Simulation summary

Compound & Space group & Case & Theory & Remark & Result \\
\hline
Br$_2$H$_4$MgO$_2$ & C2/m & neutral O$_\text{i}$ center, 27-atom supercell, elemental reference states & MACE-MPA-0 (machine-learned potential) & - & E$_f$ 0.41 eV \\
RbBiF$_6$ (rubidium hexafluorobismuthate) & R-3 & (11-20)-oriented surface, 7.8 Å thick layer & HISS & - & theoretical lowest direct bandgap 6.471 eV \\
TlMnAsI6 & P312 & - & PBEsol+DMFT & - & maximum long-time d-shell magnetic moment in the paramagnetic phase 4.861 Bohr magnetons; largest instantaneous d-electron local moment 4.875 Bohr magnetons \\
FeLa$_2$LiO$_6$ & R-3 & P$_\text{Li}$ center, substituted fraction x = 1/4 & HSE06 & not the ground state; doubtful & theoretical max. energy gap near E$_F$ 2.471 eV \\
CsH (caesium hydride) & P6$_3$/mmc & (10-10)-oriented surface, 7.4 Å thick layer & PBEsol & - & conduction band minimum below the vacuum level 0.51 eV \\
MnRu3Ir2 & P2/m & - & PBEsol+DMFT & - & theoretical bandgap energy 0.00 eV \\
Co$_4$NiPt$_3$ & Immm & (010)-oriented surface, 9.3 Å thick layer & MACE-MPA-0 (machine-learned potential) & - & E$_{surf}$ 2.18 J/m2 \\
BaHNSr & Cm & - & MACE-MPA-0 (machine-learned potential) & - & Hill shear modulus 16.82 GPa; Hill-averaged Young's modulus 44.47 GPa; ω$_{max}$(Γ) of the simulation cell 645.6 cm⁻¹; ΔE$_{mix}$ vs. P-3m1 Ba$_2$NH and P-3m1 Sr$_2$NH 12.14 meV per atom; Poisson's ratio from the Hill-averaged bulk and shear moduli 0.322; longitudinal wave velocity of the polycrystalline aggregate 3.794 km s⁻¹ \\
BeSe$_4$Zn$_3$ & P-43m & - & OFR2 & - & volume 21.0 Å^3/atom \\
Cd$_2$SeTe & P3m1 & - & r2SCAN & - & unit-cell edge length a 4.490 Å; lattice parameter c 14.66 Å \\
SrRh2Sn2 & I4/mmm & - & OFR2 & - & DOS near E$_F$ (about ±0.2 eV) 0.410 states/eV per atom \\
Al$_2$CoHf$_2$Ir$_2$Ni & P-4m2 & Au$_\text{Ir}$ center (site 1 of 2), substituted fraction x = 1/8 & optPBE-vdW & - & DOS near E$_F$ (about ±0.4 eV) 0.538 states/eV per atom; degree of spin polarisation around E$_F$ 6.21 %; maximum spin magnetic moment on a single atom 0.987 Bohr magnetons \\
WMo2Si6 & Fmmm & - & HSE12+SOC & - & DOS near E$_F$ (about ±0.2 eV) 0.046 states/eV per atom \\
ilmenite-type zinc tin trioxide & - & Co$_\text{Sn}$ center, substituted fraction x = 1/8 & BEEF-vdW & - & cell spin magnetic moment 0.998 Bohr magnetons; maximum spin magnetic moment on a single atom 0.769 Bohr magnetons \\
HgSe$_2$Zn & P-4m2 & neutral V$_\text{Se}$ center, 32-site supercell & HSE06 & - & theoretical max. energy gap near E$_F$ 1.658 eV; theoretical highest occupied to lowest unoccupied eigenvalue gap 1.658 eV \\
CsPbBr$_3$ (cesium lead tribromide) & Cmcm & Se$_\text{Br}$ center (4-fold site), substituted fraction x = 1/18 & r2SCAN & - & unit-cell edge length a 4.517 Å; lattice constant b 14.99 Å; lattice parameter c 11.36 Å; mean dopant-site bond length (CN = 2) 2.755 Å; change in cell volume per atom -1.156 % \\